At the DFT (PBEsol) level, diffusion of the Si self-interstitial along the metastable form of the coincidence interface of Si-terminated NiSi2(111) with N-terminated TiN(111) (matched at 7:12 surface cells, rotated by 10.9°, TiN strained by -2.8% and -2.8%) (remark: the same calculation in r2SCAN missed its lab check; an idealized interface; the defect's lowest form includes an antisite, and might come apart; the clean interface may be only metastable) shows a defect segregation energy with respect to bulk NiSi2 (negative = bound) of -4.27 eV.
At the DFT (r2SCAN) level, diffusion of the Ni vacancy along the coincidence interface of Si-terminated NiSi2(111) with Si-terminated 3C-SiC(111) (coincidence-site match of 9:13 surface cells, θ = 13.9°, SiC strain 2.9%, 2.9%) (remark: this method missed its lab check; an idealized interface) shows a defect segregation energy with respect to bulk NiSi2 (negative = bound) of -0.59 eV.